Simulation summary

At the rev-vdW-DF2 level, SiHI₂ at Si-terminated MoSi₂(112) (tetragonal polymorph) precovered by 4.0 PF₃ per nm² (1.24 nm² cell) (remark: the layer rearranges into a lower form than its reference; an adsorbed state may be short-lived; the layer has a lower arrangement that the search missed; the search may have missed a lower arrangement of the layer) shows a d_min(Si_ads-Si_surf) of 2.37 Å, a longest I-Si bond length in the adsorbate of 2.53 Å and a Si–H bond length in the adsorbate of 1.50 Å.